First-principles data

Task: estimate the r2SCAN+rVV10 and r2SCAN result for Ba3Sb2P (P-62m).
Answer: effective LO phonon energy ħω_LO 19 meV

Q: What does r²SCAN give for BaAuSeF (Cmme)?
A: The effective LO phonon energy ħω_LO is 24 meV.

Task: estimate the r2SCAN+rVV10 and r2SCAN result for BaCu2SnSeS3 (P1).
Answer: effective LO phonon energy ħω_LO 23 meV

Q: What does r²SCAN give for Zn4B6O12Se (I-43m)?
A: The effective LO phonon energy ħω_LO is 81 meV.

Q: What does r²SCAN give for Bi14Mo5O36 (C2)?
A: The effective LO phonon energy ħω_LO is 44 meV.

Q: What does r²SCAN give for Ti3Pt4Bi2Sb2 (I-42m)?
A: The effective LO phonon energy ħω_LO is 26 meV.

Task: estimate the r²SCAN result for RbLaF4 (Pnma).
Answer: effective LO phonon energy ħω_LO 45 meV

Q: What does r²SCAN give for Zr2FePdSb2 (I-42d)?
A: The effective LO phonon energy ħω_LO is 32 meV.